Computed values

At the HSE06 with r2SCAN's spin-orbit shift level, SnSe2/BiI3 bilayer shows a calculated band gap E_g of BiI3 of 2.16 eV and a calculated band gap E_g of SnSe2 of 1.45 eV. At the HSE06 with r2SCAN's spin-orbit shift level, HfS3 on In2Se3-oct shows a calculated band gap E_g of In2Se3-oct of 1.50 eV and a calculated band gap E_g of HfS3 of 1.94 eV.